Calculated properties

cubic LiBa2NpO6 [Fm-3m, no. 225], element: Np; harmonic phonons in HSE06 (as a correction to r2SCAN's); lowest zone-center optical phonon frequency (HSE06, imaginary shown as negative) -61 cm-1; maximum HSE06 phonon frequency at Γ (no NAC) 767 cm-1; HSE06 frequency of the lowest cell-doubling zone-boundary mode (imaginary modes shown as negative) 34 cm-1; frequency of the most unstable phonon mode in HSE06 (negative, or 0 if all modes are stable) -61 cm-1; highest phonon wavenumber from the HSE06 hybrid functional 767 cm-1